Calculated properties

RPBE-D3//r2SCAN+rVV10 predicts that NO on the unpassivated (10-10) face of wurtzite ZnO (non-dissociative adsorption, θ = 0.75 nm⁻²) (remark: not checked against measurements) has a ΔE_ads (negative means binding) of -0.49 eV. r2SCAN+rVV10 predicts that the band of the skeletal bend at Si bonded to C, two O and Si (mixed with the motion of the slab's own bonds; the 3rd highest in wavenumber of 3 such; one mode per cell) at the reacting site after the step Si-H* + SiPh(OMe)3 → Si-SiPh(OMe)2* + MeOH on dimerized Si(100) slab (2×1 reconstruction, one terminal H per dimer atom) (1.2 nm² surface cell) (remark: the product may have lower forms; less sure, as it couples to atoms that were held) has a participation of the named motion in the band of 44 %. DD-PBE0 on HSE06 geometries gives S on O's site next to S on O's site in α-quartz SiO2 (P3221) (charge +1, spin 1/2, about C2 symmetry, nucleus: O with 2 Si at 1.60 to 1.63 Å, 3.06 Å from the atom with the most spin, mean of 2 alike) an isotropic hyperfine parameter a for ¹⁷O of -1.97 MHz, a ¹⁷O anisotropic hfi parameter (A∥ − a)/2 of -0.91 MHz, a CQ(¹⁷O) of -5.29 MHz and a local spin population from Voronoi analysis of 0.006 electrons. r2SCAN gives a free-standing (111) slab, 0.87 nm thick, of Si2 Ti1 (Fddd) (a < b < c setting, 14 atomic layers, Si-terminated on both faces with the cut 0.28 Å above the next Si layer, ordered F adlayer of 4.4 atoms/nm² on the top face, 300 K, current along [1-10]) (remark: not checked against measurements; for the clean film: partly reconstructed from the ideal cut) a ballistic conductance normalised by that of the bare film for the same transport direction of 0.796. ωB97X-D3(BJ) gives the gas-phase reaction MoOF4 + (CH3)3CNH2 → MoO((CH3)3CNH)F3 + HF an activation entropy at 298 K and 1 bar relative to the separated reactants on the singlet surface of -176.8 J/(mol K) and a zero-point energy of the singlet transition state relative to the separated reactants of -2.9 kJ/mol. r2SCAN predicts that platinum on the tin site in ordered inverse spinel Zn2SnO4 (P4122) (remark: the spin is unsure) has an unpaired-spin count for q = +1 of 1, an unpaired-spin count for q = 0 of 0.0 and a Pt local moment for q = +1 (PAW sphere) of 0.27 μ_B. PBEsol ΔSCF on r2SCAN+rVV10 geometries gives a surface W atom (bonded to 10 W, and to Sn of the adsorbate; level with the adsorbate-free surface's top heavy atom; one of 2 alike) beside reacted SnCl4 (split into Sn (on W) and 4 × Cl (on W)) on bare W(110) (coverage 0.88 per nm²) (remark: its lab check passed, but had no case like this; other products may be lower) a BE(W 4f7/2) relative to the Fermi edge with single-line experimental calibration of 31.05 eV and a W 4f7/2 chemical shift referenced to the substrate's own W 4f7/2 line of -0.34 eV. HSE06 ΔSCF on r2SCAN+rVV10 geometries predicts that a surface Hf atom (bonded to 5 O, and to Cl of the adsorbate; 1.2 Å below the adsorbate-free surface's top heavy atom; one of 2 alike) beside reacted AlCl3 (split into AlCl2 (on Hf and O) and Cl (on Hf)) on bare monoclinic HfO2(001) (coverage 0.95 per nm²) (remark: its lab check passed, but had no case like this; the surface is metastable, as it has a lower form; other products may be lower; less sure for a transition metal in a compound) has a Hf 4f7/2 chemical shift referenced to the substrate's own Hf 4f7/2 line of 0.10 eV. r2SCAN+rVV10 predicts that a single Mg adatom on Os(0001) has a nearest-neighbour distance to Os at the saddle point for the most facile hop of 2.61 Å, a hTS of the easiest hop (zero at the clean surface's outermost atom) of 2.18 Å, a q_Bader at the saddle point of the easiest hop of 1.32 e and a magnitude of the adatom's Hirshfeld magnetic moment (spin only) at the easiest hop's transition state of 0.00 μ_B. G0W0@ωB97X-D3(BJ)//ωB97X-D3(BJ) predicts that gaseous PtBr2(CO)2 (name: dibromodicarbonylplatinum) (remark: not checked against measurements) has an ionization energy of occupied level 13, counted from the highest, degenerate levels grouped of 20.8 eV, an ionization energy of occupied level 14, counted from the highest, degenerate levels grouped of 23.5 eV and an ionization energy of occupied level 15, counted from the highest, degenerate levels grouped of 36.8 eV. r2SCAN+rVV10 gives layered hexagonal AlN co-doped with 4.17 cat% Mg and 4.17 cat% Ge, held flat (cell and ions relaxed to zero stress, single Al44Mg2Ge2N48 SQS cell) an Al effective coordination number of 4.7, a mean bond length around Al of 1.946 Å, a Mg effective coordination number of 4.9, a mean bond length around Mg of 2.061 Å, a Ge effective coordination number of 4.6 and a mean bond length around Ge of 1.927 Å. transition-state theory on r2SCAN+rVV10 gives a single Mn adatom on Ag(100) (remark: this method missed its lab check on barriers) a hopping rate per path in the easiest direction at 25 °C of 32000 s⁻¹, a hopping rate per path in the easiest direction at 100 °C of 1.3e+06 s⁻¹, a hopping rate per path in the easiest direction at 250 °C of 9e+07 s⁻¹ and a hopping rate per path in the easiest direction at 400 °C of 9.3e+08 s⁻¹. r2SCAN gives a Zn atom (bonded to 4 O; 3.31 Å from the defect) at an O vacancy with one H 2.1 Å away (charge -1; as H on metal; the missing O was bonded to 1 Ga and 3 Zn; the metals nearest to the vacant site are Ga at 1.5 Å, Zn at 1.7 Å, Zn at 1.8 Å, Zn at 2.0 Å and Zn at 3.3 Å) in amorphous 1:1:2 indium-gallium-zinc oxide (remark: not checked against measurements; a learned potential made the glass; it may ionize in a larger cell; metals trap two of the electrons, and in HSE06 such forms are almost never as stable as charge +1; without the cell's charged background, about 0.2 eV higher per unit of positive charge; with the core hole its sign may differ) an initial-state Zn 1s core-level shift (CLS) from the mean Zn binding energy in the defect-free film of 0.09 eV and an initial-state Zn 1s core-level binding energy shift relative to the same atom in the defect-free structure of -0.05 eV. ωB97X-D3(BJ) gives the gas-phase ligand exchange ReF6 + AlI3 → ReF5I + AlFI2 a bond length r(Re–F) (reactant 1, reacting bond) of 1.82 Å, a BO_Mayer(Re–F) of the reacting bond in reactant 1 of 1.07, a first reactant's Hirshfeld charge on rhenium of 0.92 e, a length of the aluminum–iodine bond that reacts in the second reactant of 2.43 Å, an Al–I Mayer bond order in the second reactant (reacting bond) of 1.29 and an aluminum partial charge in reactant 2 (Hirshfeld scheme) of 0.35 e. r2SCAN+rVV10 predicts that P on Se's site in rhombohedral Bi2Se3 (R-3m) (on the 6c site with 3 Bi neighbours at a mean 2.85 Å) has a shortest P–Se bond length, q = +5 of 2.26 Å and a P displacement from the ideal lattice site, charge state +5 of 2.28 Å. r2SCAN+rVV10 predicts that the SrO-terminated (001) surface of tetragonal SrTiO3, bare before adsorbing 14.9 HCl per nm² (1.21 nm² supercell) (remark: a lower structure may exist; a rebuilt layer, which a real surface needn't reach) has an average Bader charge on added H atoms coordinated to 1 O of 0.62 e and a mean length of the H-O bonds formed by added H with O coordination number 1 of 0.987 Å.